| Formula | Symmetry | System | Theory | Result |
|---|---|---|---|---|
| Ti5In | P-62m | -1% biaxial strain in the (0001) plane | r2SCAN meta-GGA | volume 18 Å³ per atom |
| Rb3NbSeTe3 | #160 | ε_biax = -2.4% in the (0001) plane | DFT-LDA | volume 36 Å³ per atom |
| rock-salt InN | Fm-3m | +3% uniaxial strain along [110], other dimensions held | GGA-PBEsol | average DOS within approximately ±0.2 eV of the Fermi level 0.069 states/eV per atom; ΔE vs. the undeformed cell 10.82 meV/atom; axial stress under uniaxial loading (tensile positive) 8.899 GPa |
| CaMg2Pt3 | #123 | - | HSE06 hybrid DFT | bulk elastic modulus 113 GPa |